| Compound | System | Functional | Remark | EB(Hf 4f7/2) (adsorbate-free surface E_vac = 0, calibrated to one experimental line) [eV] |
|---|---|---|---|---|
| bare monoclinic HfO2(001) | surface Hf atom (bonded to 4 O, and to N of the adsorbate; 0.6 Å below the adsorbate-free surface's top heavy atom) beside intact adsorbed SiMe3(NMe2), coverage 0.95 per nm² | HSE06 ΔSCF on r2SCAN+rVV10 geometries | its lab check passed, but had no case like this; the surface is metastable, as it has a lower form; its calibration, in a metal, may not carry over; a bond of the surface opens; less sure for a transition metal in a compound | 22.16 |